r²SCAN molecular dynamics predicts that the recoil ejection of Mo from the surface of clean Mo(110) + 4.8 S/nm² (Mo launched straight out along the surface normal, E_recoil = 7.765 eV, 10×Mo-Mo + 1×Mo-S bonds, 1.83 Å under the highest atom, A = 0.84 nm², T = 0 K, one run) has a kinetic energy of Mo along the surface normal at t = 14.6 fs of 6.69 eV, a kinetic energy of Mo along the surface normal at t = 27.32 fs of 5.62 eV, a kinetic energy of Mo along the surface normal at t = 44.01 fs of 4.55 eV, a kinetic energy of Mo along the surface normal at t = 62.56 fs of 3.56 eV, a kinetic energy of Mo along the surface normal at t = 80.07 fs of 2.80 eV and a kinetic energy of Mo along the surface normal at t = 104.26 fs of 2.03 eV.